Computed values

- tetragonal Sr-Mg-Au-Sn compound Sr2MgAu4Sn3 in P-4m2, tetragonal: DFT-r2SCAN ρλ product along the least favorable axis 20.1 ×10⁻¹⁶ Ω m²
- monoclinic rubidium zinc nickel chloride (RbZnNiCl6) in C2, monoclinic: r2SCAN+U+rVV10 magnetic moment per atom 0.00 μB per atom
- stoiberite (Cu5V2O10): DFT-r2SCAN effective mass of electrons 8.70 m_0
- CsZnNpSe3 in Cmcm: DFT-HSE06 theoretical smallest valence-to-conduction band separation at the same k-point 1.78 eV
- monoclinic La-Co-Pt compound La8Co2Pt3 in C2/m, monoclinic: DFT-r2SCAN ρλ product along the least favorable axis 31.5 ×10⁻¹⁶ Ω m²
- tetragonal magnesium platinum boride (Mg2Pt6B) in P4/mmm, tetragonal: DFT-r2SCAN elastic shear modulus 58.4 GPa, elastic modulus 160 GPa, Poisson's ratio (μ) 0.37, mass density 15.3 g/cm³, bulk modulus 197 GPa, universal anisotropy 1.5
- triclinic C15H17IO3 in P-1, triclinic: r2SCAN+rVV10 number of 5p electrons per iodine atom in filled states 4.2, VBM-referenced center of mass of the occupied I 5p partial DOS -3.39 eV
- NaBa3IrO6 in R-3c: DFT-r2SCAN principal component of the electric field gradient at the sodium site -1.78 ×10²¹ V/m², η_Q(Na) 0.19, Na NQCC (absolute value) 4.47 MHz, highest ν_NQR(Na) 2.25 MHz, principal component of the electric field gradient at the barium site -13.7 ×10²¹ V/m², η_Q(Ba) 0.75
- triclinic CaIrBO5 in P-1, triclinic: DFT-r2SCAN mean Ca Bader volume 11.1 Å3, mean Ir Bader volume 11.3 Å3, mean B Bader volume 1.3 Å3, mean O Bader volume 11.9 Å3
- orthorhombic Rb2SnO2S in Cmcm, orthorhombic: DFT-r2SCAN number of 4p electrons per rubidium atom in filled states 6.0, VBM-referenced center of mass of the occupied Rb 4p partial DOS -10.04 eV, number of 5s electrons per tin atom in filled states 0.8, VBM-referenced center of mass of the occupied Sn 5s partial DOS -6.10 eV, number of 5p electrons per tin atom in filled states 1.2, VBM-referenced center of mass of the occupied Sn 5p partial DOS -3.89 eV
- tetragonal Ti-V-Mo-Rh compound TiVMoRh in P4mm, tetragonal: DFT-r2SCAN principal component of the electric field gradient at the rhodium site -7.20 ×10²¹ V/m², η_Q(Rh) 0.00
- tetragonal Ti-Mn-Ir-Al compound TiMn3Ir2Al2 in P-4m2, tetragonal: DFT-r2SCAN magnetic moment per atom 0.00 μB per atom
- hexagonal Y-Ir-Pt-Zn compound Y3Ir2PtZn3 in P-62m, hexagonal: DFT-r2SCAN absorption cross section per particle volume (C_abs/V) for a small sphere immersed in water, 400 to 700 nm 15 μm²/μm³, absorption cross section per particle volume (C_abs/V) for a small sphere immersed in water, 700 to 1350 nm 4.1 μm²/μm³
- Ca3EuPt2Si6 in P6/mmm: DFT-r2SCAN Fermi-level density of states g(E_F) in the presence of SOC 0.28 per eV per atom
- monoclinic rubidium actinium platinum oxide (RbAcPtO3) in C2/m, monoclinic: DFT-HSE06 theoretical band gap 2.04 eV
- monoclinic Al2Si2O5(OH)4 in Cc, monoclinic: r2SCAN+rVV10 shifted to the HSE06 gap threshold energy for direct absorption of 1 per micrometer 7.36 eV, theoretical optical absorption onset relative to E_g 0.20 eV, threshold energy for direct absorption of 10 per micrometer 9.19 eV, α_dir(589 nm) 0.00 per μm, photovoltaic efficiency limit of a 0.5 μm film from direct optical transitions 0.0 %
- monoclinic PdSe2Cl2 in C2/m, monoclinic: DFT-HSE06 theoretical smallest valence-to-conduction band separation at the same k-point 0.65 eV, theoretical E_g (with SOC) 0.53 eV
- cubic barium hafnium vanadium sulfide (Ba2HfVS6) in Fm-3m, cubic: r2SCAN with spin–orbit coupling orbital moment of Hf for a-axis magnetisation -0.003 μ_B, orbital moment of V for a-axis magnetisation -0.040 μ_B
- tetragonal nickel platinum antimonide (Ni2PtSb) in P4/mmm, tetragonal: DFT-r2SCAN interband part of Im ε(ω) at a photon energy of 0.5 eV 34, interband part of Im ε(ω) at a photon energy of 0.75 eV 27, interband part of Im ε(ω) at a photon energy of 1 eV 23, interband part of Im ε(ω) at a photon energy of 1.25 eV 28, interband part of Im ε(ω) at a photon energy of 1.5 eV 48, interband part of Im ε(ω) at a photon energy of 2 eV 26
- Cs2KCuF6 in Fm-3m: DFT-r2SCAN principal component of the electric field gradient at the cesium site 0.00 ×10²¹ V/m², principal component of the electric field gradient at the potassium site 0.007 ×10²¹ V/m², η_Q(K) 0.00, K NQCC (absolute value) 0.011 MHz, highest ν_NQR(K) 0.005 MHz, principal component of the electric field gradient at the copper site 0.00 ×10²¹ V/m²
- trigonal sodium strontium yttrium hydride (NaSrYH6) in P3, trigonal: DFT-HSE06 theoretical smallest valence-to-conduction band separation at the same k-point 4.73 eV, theoretical E_g (with SOC) 4.06 eV
- monoclinic Sc-Fe-Ga compound Sc8FeGa2 in C2/m, monoclinic: DFT-r2SCAN number of 4p electrons per gallium atom in filled states 3.0, occupied Ga 4p band centre relative to E_F -2.05 eV
- monoclinic YGa2BO6 in C2/c, monoclinic: r2SCAN shifted to the HSE06 gap refractive index in the long-wavelength limit 1.79, high-frequency relative permittivity 3.20, refractive index at 589 nm 1.81, optical birefringence (λ → ∞) 0.056, birefringence (λ = 589 nm) 0.058, ν_d 52
- triclinic C9H9Br3 in P-1, triclinic: r2SCAN+rVV10 B/G 2.33, longitudinal wave velocity 2.86 km s⁻¹, shear-wave speed c_s 1.49 km s⁻¹, mean sound velocity v_m 1.67 km s⁻¹, Θ_D 220 K, minimum lattice thermal conductivity κ_min 0.64 W/m-K